Calculations on marcasite FeTe2 in Pnnm (at 1.5 GPa) with PET-OMAD-S (machine-learned potential) yield an incompressibility of 109 GPa.
Calculations on SnLu2 in P6_3/mmc with DFT-HSE06 yield an incompressibility of 62 GPa.